Computed values

Task: estimate the PBEsol result for ZrRuCoGa (P4₂/mmc).
Answer: density of states within about 0.4 eV of the Fermi level 0.389 states/eV per atom and energy relative to the F-43m order 2.231 meV/atom

Q: What does PBEsol give for Ta₃NbMo₂ (I4/mmm) (I4/mmm order with 67% unlike pairs)?
A: The density of states within about 0.4 eV of the Fermi level is 0.975 states/eV per atom and the energy relative to the P4/mmm order is 8.420 meV/atom.